Simulation summary

Q: What does r2SCAN give for orthorhombic TiV$_2$B$_4$ (Immm, #71)?
A: The cell volume per atom is 8.8 Å³ per atom.

Task: estimate the rev-vdW-DF2 result for triclinic (NO)(SO$_2$)(BF$_4$) (P1, #1).
Answer: cell volume per atom 15.2 Å³ per atom

Q: What does r²SCAN+rVV10 give for triclinic RbSbTeSe (P1, #1)?
A: The cell volume per atom is 37.0 Å³ per atom.

Q: What does r²SCAN+rVV10 give for tetragonal MgAl$_2$SnSb$_4$ (I$\bar{4}$, #82)?
A: The cell volume per atom is 31.6 Å³ per atom.

Task: estimate the PBEsol result for orthorhombic Si$_2$C$_5$ (Pna2$_1$, #33).
Answer: cell volume per atom 15.8 Å³ per atom

Task: estimate the HSE06 result for cubic Mg$_6$SnS$_8$ (Fm$\bar{3}$m, #225).
Answer: cell volume per atom 18.9 Å³ per atom

Task: estimate the r2SCAN result for monoclinic Li$_3$BC$_2$ (C2/m, #12).
Answer: cell volume per atom 9.6 Å³ per atom

Q: What does PBEsol give for tetragonal YCo$_2$Si$_2$ (I4/mmm, #139)?
A: The cell volume per atom is 14.2 Å³ per atom.